Calculated properties

At the VASP (PBEsol with hybrid band edges) level, Ga-doped Si with a doping level of 10^19.8 cm⁻³ and a growth temperature of 1100 °C shows a log10 of the hole concentration in cm⁻³ of 19.80, an acceptor level above the valence band maximum of 0.0431 eV, a decimal logarithm of the compensation charge density in cm⁻³ of 15.61 and a μ − μ_sat of -0.0434 eV.

At the VASP (PBEsol) level, 4H-SiC with aluminum doping of 10^17.7 cm⁻³ for a growth temperature of 2200 °C and an anion share of 1 shows a log10 of the hole concentration in cm⁻³ of 17.23, an acceptor level above the valence band maximum of 0.160 eV, a log₁₀ of the solubility C_sol in cm⁻³ of 20.70 and a μ − μ_sat of -1.98 eV.

At the DFT code (r2SCAN) level, GaP:Zn (N_Zn = 10^16.8 cm⁻³, T_growth = 620 °C, anion share = 0.8) shows a log10 of the hole concentration in cm⁻³ of 16.78, a log₁₀ of the solubility C_sol in cm⁻³ of 19.11 and a μ − μ_sat of -0.820 eV.

According to VASP (PBEsol with hybrid band edges), GaAs:Be (N_Be = 10^18.16 cm⁻³, T_growth = 400 °C, anion share = 0.7) has a log10 of the hole concentration in cm⁻³ of 18.16, an acceptor level above the valence band maximum of 0.0202 eV, a decimal logarithm of the compensation charge density in cm⁻³ of 13.15 and a μ − μ_sat of -0.297 eV.